When a neutral N interstitial in TiPd8 (space group I4/mmm) (27-atom cell) is calculated with DFT-PBEsol, the D(E) averaged from about 0.4 eV below to about 0.4 eV above EF is 0.879 states/eV per atom.
When the (110) surface of V4W3Cr (space group P4/mmm) (4.3 Å film) is calculated with SevenNet-l3i5 (machine-learned potential), the specific surface energy is 3.07 J/m2.